Formula  Symmetry  Case  Method  Remark  Result
tetragonal lithium copper titanium sulfide Li₂Cu₂TiS₄  I4̄2m  -  PBEsol  -  lowest ω_opt(Γ) (< 0 if imaginary) 86.92 1/cm; one-third of the trace of the high-frequency dielectric tensor 6.035; orientation-averaged phonon thermal conductivity at room temperature 3.979 W m⁻¹ K⁻¹; in-plane (⊥ c) lattice thermal conductivity at room temperature 4.971 W m⁻¹ K⁻¹; lattice thermal conductivity in the c direction at room temperature 1.996 W m⁻¹ K⁻¹; Tr(κL)/3 at room temperature with zero isotopic mass variance 4.002 W m⁻¹ K⁻¹
cubic aluminum indium selenide Al₃InSe₄  Pm3̄m  uniaxially strained by +0.8% along [110]  HSE06  without LO-TO splitting  highest phonon wavenumber at q = 0 (without LO–TO splitting) 186 1/cm
hexagonal scandium indium sulfide ScInS₂  P6₃/mmc  (0001) plane strained biaxially by -3%  r²SCANh  -  strain energy per atom 15.28 meV atom⁻¹; average of the two in-plane principal stresses (tension taken as positive) -3.795 GPa
trigonal Cd₃Zn₃SeTe₅  P3m1  -  GLLB-SC  -  average electron effective mass 0.10 m_0